Compound, Symmetry, Case, Theory, Remark, Result
Ru(0001) with a quarter monolayer of atomic oxygen adsorbed at hcp hollows in a (2×2) arrangement, -, "S atom (bonded to H and C, and to Ru of the surface; donating an H bond to O) of intact adsorbed EtSH, coverage 0.99 per nm²", r²SCAN+rVV10, -, bond length S-H 1.35 Å; bond length S-C 1.84 Å; bond length S-Ru (to the surface) 2.39 Å; hydrogen-bond length from H to its acceptor (donated to O) 2.20 Å; height above the adsorbate-free surface's top heavy atom 1.2 Å
gaseous XeF2⁻, -, "doublet, anion of: xenon difluoride", ωB97X-D3(BJ), -, harmonic wavenumber (mode 1 of 4 in ascending order) 74 cm-1; harmonic wavenumber (mode 2 of 4 in ascending order) 76 cm-1; harmonic wavenumber (mode 3 of 4 in ascending order) 265 cm-1; harmonic wavenumber (mode 4 of 4 in ascending order) 267 cm-1
amorphous Al2O3 with 7.2 OH per nm², -, "reaction [C2H2N3]* + Mo(CO)6 → [C2H2N3]Mo(CO)5* + CO at a full inhibitor layer of 1,2,4-triazole (bound by triazole + OH* → C2H2N3* + H2O; 2.7 per nm²), less one molecule per cell,, 1.11 nm² cell", ωB97M-V//r²SCAN+rVV10, not checked against measurements; one patch of a glass that a learned potential made; the slab has a lower form, reaction energy (from the separated reactants to the adsorbed products) -0.21 eV
α-cristobalite SiO2(101) with 4.9 single silanols per nm², -, "band of the bend of OH bonded to Si (3 modes per cell) at the reacting site before the step O-HfCl3* + N2H4 → O-HfCl2(NHNH2)* + HCl (earlier: HfCl4 binds at O-H and loses Cl as HCl), 1.6 nm² cell", PBEsol, not checked against measurements, "infrared intensity (per cell, field normal to the surface) 110 km/mol"
β-Si3N4(0001) with 6.0 NH2 and 6.0 NH per nm², -, "band of the less bonded N-H stretch of hydrogen-bonded NH2 bonded to Si (one mode per cell) at the reacting site after the step N-H* + Hf(NMe2)4 → N-Hf(NMe2)3* + HNMe2, 1.5 nm² cell", rev-vdW-DF2, such values missed their lab check in r2SCAN+rVV10; the product may have lower forms, harmonic wavenumber 3467 cm-1
surface reaction CH₃O_ads → HCHO_ads + H_ads on single-crystal Mo(110), -, -, rev-vdW-DF2, -, C-H distance in the transition state (breaking bond) 1.55 Å; magnitude of the transition state's imaginary frequency (rigid slab) 994 cm-1; net Bader charge on the adsorbate in the transition state -0.83 e; zero-point correction to the forward barrier -0.18 eV
monoclinic HfO2, P21/c, "interstitial Ti, in the lowest form on its migration path", r2SCAN, not checked against measurements, "lowest principal value of the elastic dipole (positive if it expands the crystal) (charge +2, Fermi level at the valence band top) -1.3 eV; middle principal value of the elastic dipole (positive if it expands the crystal) (charge +2, Fermi level at the valence band top) 9.8 eV; highest principal value of the elastic dipole (positive if it expands the crystal) (charge +2, Fermi level at the valence band top) 21.7 eV"
"one Bi atom on suspended single-layer 1H-MoS₂ with two vertically aligned S vacancies, one per face", -, -, HSE06+rVV10 on r²SCAN+rVV10 geometries, not checked against measurements, barrier to pass through the sheet from where it lands 3.71 eV
"loss of one Cl atom from adsorbed NbCl₄ to the surface, forming NbCl₃* and Cl*, on Si-terminated NbSi₂(10-12)", -, -, RPBE//rev-vdW-DF2, the saddle is mainly another motion than the bond's breaking, activation barrier from the adsorbed reactant 0.05 eV
gaseous OsO3, -, name: osmium trioxide, ωB97M-V//ωB97X-D3(BJ), -, change in the cation's energy on relaxing from the neutral's geometry -0.18 eV; change in the anion's energy on relaxing from the neutral's geometry -0.31 eV
free pair of neutral ruthenium and lead atoms, -, "lowest electronic state found, spin-unrestricted", scalar-relativistic r²SCAN, -, net number of unpaired spins (0.4 Å apart) 0.00; net number of unpaired spins (0.45 Å apart) 2; net number of unpaired spins (0.6 Å apart) 0.00; net number of unpaired spins (0.7 Å apart) 0.00; net number of unpaired spins (0.8 Å apart) 0.00; net number of unpaired spins (0.9 Å apart) 0.00
gas-phase dissociation Hf(iPr)(OMe)3 → Hf(iPr)(OMe)2 + OCH3, -, -, ωB97M-V//ωB97X-D3(BJ), not checked against measurements, bond dissociation energy at 0 K 5.40 eV
Ta2Si, I4/mcm, interstitial Ta, PBEsol, not checked against measurements; its lowest form is Ta on Si's site plus Si interstitial, effective formation energy (stoichiometric crystal at 300 °C) 7.12 eV; binding energy (positive if they attract) (Ta on Si's site and Si interstitial) 1.32 eV
"Gd–Si co-doped polar o-phase HfO₂ (Pca2_1) with Gd on 12.5% and Si on 6.25% of cation sites, compensated by vacancies on 3.12% of O sites", -, "stress-free, one quasi-random Hf26Gd4Si2O62 cell, single domain, axis 1 the long one and 3 along the polarization as counted from fluorite", LDA, not checked against measurements; the polar phase is strongly distorted, piezoelectric constant e31 -1.47 C/m²; piezoelectric constant e32 -1.37 C/m²; piezoelectric constant e15 -0.03 C/m²; piezoelectric constant e24 0.73 C/m²
tetragonal Cu₂YSi₂, "I4/mmm, #139", r2SCAN structure, HSE06 + Boltzmann transport with a constant mean free path, the same calculation in r2SCAN missed its lab check, ordinary weak-field Hall coefficient at 295 K (negative if electron-like) (field along a) 3.98 ×10⁻¹⁰ m³/C; ordinary weak-field Hall coefficient at 295 K (negative if electron-like) (field along c) 2.22 ×10⁻¹⁰ m³/C; ordinary weak-field Hall coefficient at 295 K (negative if electron-like) (averaged over directions) 3.39 ×10⁻¹⁰ m³/C
free pair of neutral nickel and technetium atoms, -, "lowest electronic state found, head-on collision, by centre-of-mass energy", scalar-relativistic r²SCAN, not checked against measurements; r2SCAN's free Tc atom has a configuration that isn't the lowest in CCSD(T), distance of closest approach (at 1 eV) 1.663 Å; distance of closest approach (at 3 eV) 1.591 Å; distance of closest approach (at 10 eV) 1.440 Å; distance of closest approach (at 30 eV) 1.248 Å; distance of closest approach (at 100 eV) 1.016 Å; distance of closest approach (at 300 eV) 0.805 Å
CH3CH2CH3 adsorbed on W(110), -, -, rev-vdW-DF2, -, zero-point energy change on adsorption -0.03 eV; net Bader charge on the adsorbate -0.05 e; work function change on adsorption (one adsorbate per 1.14 nm²) -0.43 eV; highest harmonic wavenumber of the adsorbate 3001 cm-1
Cl on S's site beside Cl on S's site in the same plane in free-standing monolayer 2H-WS2, -, -, r²SCAN+rVV10 + spin-orbit coupling, such values missed their lab check, transition level above valence band (0/-1) 1.77 eV; transition level below conduction band (0/-1) -0.06 eV; transition level relative to the vacuum level (0/-1) -3.95 eV
gaseous IrO2(OH), -, name: hydroxodioxoiridium, ωB97M-V//ωB97X-D3(BJ), not checked against measurements; spin-contaminated, anion vertical detachment energy 2.70 eV
Hf₀.₅Zr₀.₅O₂ in the polar orthorhombic Pca2_1 phase, -, "(001) film at -2% biaxial strain, one quasi-random Hf16Zr16O64 cell, single domain, axis 1 the long one and 3 along the polarization as counted from fluorite", LDA, not checked against measurements, "piezoelectric constant d33,f of a clamped film (along its normal) -2.47 pm/V"
wurtzite ZnO, -, Mn-for-Zn substitution, r²SCAN with HSE06 band edges, this method missed its lab check, lowest stable charge 0.00 e
w-AlN, -, "Na-for-Al substitution, charge -2, no free-carrier scattering, 1e20 defects/cm³", PBEsol (partly with r²SCAN force constants) + T-matrix and Boltzmann transport, the same calculation in r2SCAN missed its lab check on dopants that give free carriers, mean phonon-defect scattering rate from the mass change alone (2 THz) 0.0029 ns⁻¹; mean phonon-defect scattering rate from the mass change alone (3 THz) 0.015 ns⁻¹; mean phonon-defect scattering rate from the mass change alone (4 THz) 0.050 ns⁻¹; mean phonon-defect scattering rate from the mass change alone (6 THz) 0.35 ns⁻¹; mean phonon-defect scattering rate from the mass change alone (8 THz) 2.0 ns⁻¹; mean phonon-defect scattering rate from the mass change alone (12 THz) 4.0 ns⁻¹
amorphous In-Ga-O with In:Ga = 1:5, -, "Ga atom (bonded to 4 O; 3.39 Å from the defect) at interstitial H (charge +1; as a hydroxyl; nearest metals Ga at 2.3 Å, Ga at 2.4 Å, Ga at 2.5 Å, Ga at 2.8 Å and Ga at 3.4 Å)", r2SCAN, such values missed their lab check; a learned potential made the glass; includes a lasting rearrangement of the glass, quadrupole coupling C_Q of ⁷¹Ga 16.9 MHz; field-gradient asymmetry η 0.88
rutile TiO2 with 2 Al for Ti and 1 O vacancy in 8 formula units, -, "lowest arrangement found, (001) film clamped to the lattice of RuO2, space group Cm, the ideal rutile cell's axes a ≤ b, single domain at 0 K and fixed strain", r²SCAN+rVV10 with PBEsol's Born charges and ε∞, this method missed its lab check; undoped rutile TiO2 comes out much too soft, mean static permittivity 42.3; static permittivity normal to the film 63.6; static permittivity along a 31.6; static permittivity along b 31.6; static permittivity along c 63.7